Computed values

Formula & System & Functional & E$_{vac}$ − E$_{CBM}$ [eV] \\
\hline
Bi$_2$MnS$_4$ & ultrathin sheet & HSE06 hybrid DFT & 4.57 \\
MoS$_4$W & ultrathin sheet, -0.5% in-plane biaxial strain & HSE06@PBE & 3.66 \\